{"formula": "hydrogenated amorphous silicon nitride (SiN:H) with 20% H (modelled as Si44N62H26)", "case": "reaction Si-H + HF → Si-F + H2 of one molecule with one Si-H bond, at one 1.48 Å bond picked for a low transition state, with the attacked Si bonded to H at 1.48, N at 1.71, N at 1.76 and N at 1.79 Å, and the leaving H to 1 Si", "xc": "PBE0-D3(BJ) on r²SCAN+rVV10 geometries", "remark": "the glass is a bond-switching model; the highest of 2 saddles; a higher saddle may lie on the way", "calculated zone-centre energy gap of the cell at the reaction's saddle point [eV]": 5.27}
{"formula": "amorphous carbon-doped silicon oxide (SiCOH) with a methyl/Si molar ratio of two thirds (represented by Si27C18O45H54)", "case": "reaction Si-CH3 + NH3 → Si-NH2 + CH4 of one molecule with one Si-CH3 bond, for one 1.83 Å Si–C bond selected for low product energy, attacked Si coordinated by 3 O and 1 C, leaving C by 3 H and 1 Si, at 110°, 111° and 113° to the breaking bond", "xc": "PBE0-D3(BJ) on r²SCAN+rVV10 geometries", "remark": "the glass is a bond-switching model", "calculated Eg(Γ) before the molecule arrives [eV]": 7.88, "calculated Γ–Γ gap of the periodic cell at the reactant-complex geometry [eV]": 7.03, "calculated zone-centre energy gap of the cell at the reaction's saddle point [eV]": 6.05, "calculated zone-center band gap of the reacted supercell [eV]": 6.82}
{"formula": "vitreous ZrO2", "case": "reaction Zr-O + H2O → Zr-OH + H-O of one molecule with one Zr-O bond, one bond selected for low ETS, r = 2.01 Å, CN(attacked Zr) = 7 O, CN(leaving O) = 2 Zr, θ(Zr–O–Zr) = 150°", "xc": "r²SCAN+rVV10", "remark": "a learned potential made the glass; the molecule falls apart with next to no barrier; the attacked bond doesn't fully break", "calculated zone-center band gap of the reacted supercell [eV]": 3.91}
{"formula": "phosphosilicate glass (P/Si molar ratio 0.125, simulated as Si32P4O74)", "case": "reaction Si-O + H2O → Si-OH + H-O of one molecule with one Si-O bond, at a typical Si–O–Si linkage of 161°, breaking bond 1.6 Å, target Si bonded to 4 O, leaving O to 2 Si", "xc": "PBE0-D3(BJ) on r²SCAN+rVV10 geometries", "remark": "the glass is a bond-switching model", "calculated Eg(Γ) before the molecule arrives [eV]": 7.93, "calculated Γ–Γ gap of the periodic cell at the reactant-complex geometry [eV]": 7.62, "calculated zone-centre energy gap of the cell at the reaction's saddle point [eV]": 7.72, "calculated zone-center band gap of the reacted supercell [eV]": 7.86}
{"formula": "organosilicate glass (SiCOH) with one methyl group to each Si (modelled as Si22C22O33H66)", "case": "reaction Si-CH3 + H2 → Si-H + CH4 of one molecule with one Si-CH3 bond, at one 1.86 Å bond picked for a low transition state, with the attacked Si bonded to 2 O and 2 C, and the leaving C to 3 H and 1 Si at angles of 110°, 111° and 112° to the bond", "xc": "PBE0-D3(BJ) on r²SCAN+rVV10 geometries", "remark": "the glass is a bond-switching model", "calculated Eg(Γ) before the molecule arrives [eV]": 7.65, "calculated Γ–Γ gap of the periodic cell at the reactant-complex geometry [eV]": 7.72, "calculated zone-centre energy gap of the cell at the reaction's saddle point [eV]": 6.35, "calculated zone-center band gap of the reacted supercell [eV]": 7.90}
{"formula": "amorphous SiCN:H with a hydrogen content of 21 at.% (simulation cell Si46N32C26H28)", "case": "reaction Si-C + H2O → Si-OH + H-C of one molecule with one Si-C bond, for one 1.91 Å Si–C bond selected for low product energy, attacked Si coordinated by 2 N and 2 C, leaving C by 1 H and 3 Si, at 84°, 114° and 122° to the breaking bond", "xc": "PBE0-D3(BJ) on r²SCAN+rVV10 geometries", "remark": "the glass is a bond-switching model; this glass's gap and easiest reactions may be those of defects", "calculated Eg(Γ) before the molecule arrives [eV]": 3.19, "calculated Γ–Γ gap of the periodic cell at the reactant-complex geometry [eV]": 3.19, "calculated zone-centre energy gap of the cell at the reaction's saddle point [eV]": 3.17, "calculated zone-center band gap of the reacted supercell [eV]": 3.30}
{"formula": "vitreous La2Si2O7", "case": "reaction La-O + H2O → La-OH + H-O of one molecule with one La-O bond, at one 2.75 Å bond chosen for a low-lying TS, where the attacked La has 8 O neighbors and the leaving O has 1 Si and 2 La, at 92° and 98° to the bond", "xc": "r²SCAN+rVV10", "remark": "a learned potential made the glass; the attacked bond doesn't fully break; the product is barely a minimum", "calculated zone-centre energy gap of the cell at the reaction's saddle point [eV]": 4.63, "calculated zone-center band gap of the reacted supercell [eV]": 4.62}
{"formula": "hydrogenated amorphous silicon carbide (SiC:H) with 42% H (modelled as Si40C44H60)", "case": "reaction Si-Si + HCl → Si-Cl + H-Si of one molecule with one Si-Si bond, at one 2.4 Å bond picked for a low transition state, with the attacked Si bonded to 3 C and 1 Si, and the leaving Si to 3 C and 1 Si at angles of 96°, 101° and 118° to the bond", "xc": "PBE0-D3(BJ) on r²SCAN+rVV10 geometries", "remark": "the glass is a bond-switching model", "calculated Eg(Γ) before the molecule arrives [eV]": 4.32, "calculated Γ–Γ gap of the periodic cell at the reactant-complex geometry [eV]": 4.32, "calculated zone-centre energy gap of the cell at the reaction's saddle point [eV]": 4.33, "calculated zone-center band gap of the reacted supercell [eV]": 4.23}
{"formula": "vitreous Al2O3", "case": "reaction Al-O + HCl → Al-Cl + H-O of one molecule with one Al-O bond, one bond selected for low product energy, r = 1.76 Å, CN(attacked Al) = 4 O, CN(leaving O) = 3 Al, angles to the bond at the leaving atom 97° and 128°", "xc": "PBE0-D3(BJ) on r²SCAN+rVV10 geometries", "remark": "a learned potential made the glass; the molecule splits at another bond first; the attacked bond doesn't fully break", "calculated zone-center band gap of the reacted supercell [eV]": 6.28}
{"formula": "hydrogenated amorphous silicon carbonitride (SiCN:H) with 39% H (modelled as Si36N22C28H54)", "case": "reaction Si-C + HF → Si-F + H-C of one molecule with one Si-C bond, at one 1.89 Å bond picked as typical, with the attacked Si bonded to 3 N and 1 C, and the leaving C to 2 H and 2 Si at angles of 107°, 110° and 115° to the bond", "xc": "PBE0-D3(BJ) on r²SCAN+rVV10 geometries", "remark": "the glass is a bond-switching model", "calculated Eg(Γ) before the molecule arrives [eV]": 5.46, "calculated Γ–Γ gap of the periodic cell at the reactant-complex geometry [eV]": 5.48, "calculated zone-centre energy gap of the cell at the reaction's saddle point [eV]": 5.24, "calculated zone-center band gap of the reacted supercell [eV]": 5.45}
{"formula": "vitreous Si3N4", "case": "reaction Si-N + HCl → Si-Cl + H-N of one molecule with one Si-N bond, for cleavage of one 1.65 Å bond selected for a low transition-state energy, where the attacked Si has 4 N neighbors and the departing N has 3 Si neighbors, with angles of 118° and 132° to the bond at that N", "xc": "PBE0-D3(BJ) on r²SCAN+rVV10 geometries", "remark": "a learned potential made the glass", "calculated Eg(Γ) before the molecule arrives [eV]": 4.89}
{"formula": "amorphous Si36O75H6 cell representing SiO2 with one OH per six silicon atoms", "case": "reaction Si-OH + HCl → Si-Cl + H2O of one molecule with one Si-OH bond, for a representative 1.62 Å bond between the Si under attack (bound to 4 O) and the leaving-group O (bound to 1 H and 1 Si, bond angle 114°)", "xc": "PBE0-D3(BJ) on r²SCAN+rVV10 geometries", "remark": "the glass is a bond-switching model; the highest of 2 saddles", "calculated zone-centre energy gap of the cell at the reaction's saddle point [eV]": 7.29}
{"formula": "vitreous Ta2O5", "case": "reaction Ta-O + HF → Ta-F + H-O of one molecule with one Ta-O bond, for cleavage of one 2.01 Å bond selected for a low transition-state energy, where the attacked Ta has 5 O neighbors and the departing O has 3 Ta neighbors, with angles of 100° and 141° to the bond at that O", "xc": "PBE0-D3(BJ) on r²SCAN+rVV10 geometries", "remark": "a learned potential made the glass", "calculated Eg(Γ) before the molecule arrives [eV]": 5.52, "calculated Γ–Γ gap of the periodic cell at the reactant-complex geometry [eV]": 5.55}
{"formula": "B- and P-doped silica glass with B:P:Si = 3:2:14 (simulated as Si28B6P4O75)", "case": "reaction P-O + H2 → P-H + H-O of one molecule with one P-O bond, single site picked for low TS energy, d(P–O) = 1.56 Å, attacked P coordination 4 O, leaving O coordination 1 P + 1 Si, ∠P–O–Si = 152°", "xc": "PBE0-D3(BJ) on r²SCAN+rVV10 geometries", "remark": "the glass is a bond-switching model", "calculated Eg(Γ) before the molecule arrives [eV]": 7.63, "calculated Γ–Γ gap of the periodic cell at the reactant-complex geometry [eV]": 7.63, "calculated zone-center band gap of the reacted supercell [eV]": 7.63}
{"formula": "a-SiO2 after densification", "case": "reaction Si-O + HF → Si-F + H-O of one molecule with one Si-O bond, scissile bond of 1.64 Å chosen to give a low-energy product, attacked Si center 4-fold coordinated by O, departing O 2-fold by Si with a bond angle of 123°", "xc": "PBE0-D3(BJ) on r²SCAN+rVV10 geometries", "remark": "the glass is a bond-switching model; a higher saddle may lie on the way", "calculated zone-centre energy gap of the cell at the reaction's saddle point [eV]": 8.22}
{"formula": "amorphous Si4O5N2", "case": "reaction Si-O + H2O → Si-OH + H-O of one molecule with one Si-O bond, at one 1.65 Å bond picked for a low transition state, with the attacked Si bonded to 2 O and 2 N, and the leaving O to 2 Si at an angle of 91° to the bond", "xc": "r²SCAN+rVV10", "remark": "a learned potential made the glass", "calculated Eg(Γ) before the molecule arrives [eV]": 4.25, "calculated Γ–Γ gap of the periodic cell at the reactant-complex geometry [eV]": 4.18, "calculated zone-center band gap of the reacted supercell [eV]": 4.35}
{"formula": "vitreous Al2SiO5", "case": "reaction Si-O + HF → Si-F + H-O of one molecule with one Si-O bond, single site picked for low TS energy, d(Si–O) = 1.58 Å, attacked Si coordination 4 O, leaving O coordination 1 Si + 1 Al, ∠Si–O–Al = 142°", "xc": "r²SCAN+rVV10", "remark": "a learned potential made the glass; the attacked bond doesn't fully break", "calculated zone-center band gap of the reacted supercell [eV]": 4.52}
{"formula": "vitreous LaAlO3", "case": "reaction La-O + NH3 → La-NH2 + H-O of one molecule with one La-O bond, at one typical 2.45 Å bond of the attacked LaO6 unit, leaving-group O attached to 1 Al and 3 La, its other bonds at 99°, 112° and 121° to this one", "xc": "PBE0-D3(BJ) on r²SCAN+rVV10 geometries", "remark": "a learned potential made the glass; the attacked bond doesn't fully break; a higher saddle may lie on the way", "calculated zone-centre energy gap of the cell at the reaction's saddle point [eV]": 5.88}
{"formula": "Si30B8O72 glass (a borosilicate with cation ratio B:Si = 4:15)", "case": "reaction B-O + H2O → B-OH + H-O of one molecule with one B-O bond, single site picked for low TS energy, d(B–O) = 1.37 Å, attacked B coordination 3 O, leaving O coordination 1 B + 1 Si, ∠B–O–Si = 124°", "xc": "PBE0-D3(BJ) on r²SCAN+rVV10 geometries", "remark": "the glass is a bond-switching model", "calculated Eg(Γ) before the molecule arrives [eV]": 8.24, "calculated Γ–Γ gap of the periodic cell at the reactant-complex geometry [eV]": 7.83, "calculated zone-centre energy gap of the cell at the reaction's saddle point [eV]": 8.15, "calculated zone-center band gap of the reacted supercell [eV]": 8.25}
{"formula": "vitreous HfAl2O5", "case": "reaction Al-O + HF → Al-F + H-O of one molecule with one Al-O bond, for cleavage of one 1.8 Å bond selected for a low transition-state energy, where the attacked Al has 4 O neighbors and the departing O has 3 Al neighbors, with angles of 120° and 131° to the bond at that O", "xc": "PBE0-D3(BJ) on r²SCAN+rVV10 geometries", "remark": "a learned potential made the glass", "calculated Eg(Γ) before the molecule arrives [eV]": 6.58}
{"formula": "vitreous InGaZnO4", "case": "reaction Ga-O + HF → Ga-F + H-O of one molecule with one Ga-O bond, at one 1.92 Å bond picked as typical, with the attacked Ga bonded to 5 O, and the leaving O to 1 Ga, 2 Zn and 1 In at angles of 102°, 105° and 109° to the bond", "xc": "r²SCAN+rVV10", "remark": "a learned potential made the glass", "calculated Eg(Γ) before the molecule arrives [eV]": 1.32}
{"formula": "vitreous Y2O3", "case": "reaction Y-O + HF → Y-F + H-O of one molecule with one Y-O bond, at one 3.91 Å bond chosen for a low-lying TS, where the attacked Y has 5 O neighbors and the leaving O has 3 Y, at 81°, 89° and 136° to the bond", "xc": "PBE0-D3(BJ) on r²SCAN+rVV10 geometries", "remark": "a learned potential made the glass", "calculated Eg(Γ) before the molecule arrives [eV]": 5.98}
{"formula": "hydrogenated amorphous carbon (a-C:H) with 36% H (modelled as C96H54)", "case": "reaction C=C + H2O → C(OH)-CH of one molecule with one C=C bond, at one 1.34 Å bond picked for a low transition state, with the attacked C bonded to 3 C, and the double bond's other C to 1 H and 2 C at angles of 116° and 128° to the bond", "xc": "PBE0-D3(BJ) on r²SCAN+rVV10 geometries", "remark": "the glass is a bond-switching model", "calculated Eg(Γ) before the molecule arrives [eV]": 4.30, "calculated Γ–Γ gap of the periodic cell at the reactant-complex geometry [eV]": 4.32, "calculated zone-centre energy gap of the cell at the reaction's saddle point [eV]": 3.33, "calculated zone-center band gap of the reacted supercell [eV]": 4.29}
{"formula": "amorphous SiOCN network in which 11% of the atoms are hydrogen (simulation cell Si40O40N18C10H14)", "case": "reaction Si-N + NH3 → Si-NH2 + H-N of one molecule with one Si-N bond, local environment of one typical 1.73 Å bond: 2 O, 1 N and 1 C around the attacked Si, 3 Si around the departing N, with angles of 116° and 118° to the bond at the latter", "xc": "PBE0-D3(BJ) on r²SCAN+rVV10 geometries", "remark": "the glass is a bond-switching model; the attacked bond doesn't fully break; a higher saddle may lie on the way", "calculated zone-centre energy gap of the cell at the reaction's saddle point [eV]": 6.28}